DFT results

low-cristobalite SiO₂(101) carrying 4.9 single (Q³) SiOH groups per 100 Å², reaction O-SiH2(NMe2)* + NH3 → O-SiH2(NH2)* + HNMe2 (co-reactant's ligand exchange; following O-H* + SiH2(NMe2)2 → O-SiH2(NMe2)* + HNMe2; the grafted Si is bonded to one O of the surface), lateral cell size 1.63 nm² / transition-state theory on rev-vdW-DF2//r2SCAN+rVV10 (remark: r2SCAN+rVV10 missed its lab check on barriers; a higher saddle may lie on the way) / lg(k/s⁻¹) for passage over the barrier from the adsorbed state at 300 °C: 3.9 / lg(k/s⁻¹) for passage over the barrier from the adsorbed state at 400 °C: 4.9
β-Si₃N₄(0001) slab with 6.0 NH₂ and 6.0 NH surface sites per nm², reaction N-H* + Ta(NtBu)(NMe2)3 → N-Ta(NtBu)(NMe2)2* + HNMe2 (first ligand exchange), lateral cell size 1.50 nm² / transition-state theory on r2SCAN+rVV10 (remark: this method missed its lab check on barriers) / lg(k/s⁻¹) for passage over the barrier from the adsorbed state at 100 °C: 4.6 / lg(k/s⁻¹) for passage over the barrier from the adsorbed state at 200 °C: 6.3 / lg(k/s⁻¹) for passage over the barrier from the adsorbed state at 300 °C: 7.4 / lg(k/s⁻¹) for passage over the barrier from the adsorbed state at 400 °C: 8.2
OH-terminated α-Al₂O₃(0001) with a bridging-OH coverage of 15.3 per nm², reaction CoCp(CO)2 → Co(C5H5)(CO)* + CO (neutral ligand's displacement), lateral cell area of 1.37 nm² / transition-state theory on rev-vdW-DF2//r2SCAN+rVV10 (remark: not checked against measurements; a spin crossing wasn't calculated; a structure isn't fully relaxed; its electronic state is in doubt) / common logarithm of the rate constant in s⁻¹ for the adsorbed reactant to cross the barrier at 300 °C: -2.3 / common logarithm of the rate constant in s⁻¹ for the adsorbed reactant to cross the barrier at 400 °C: 0.1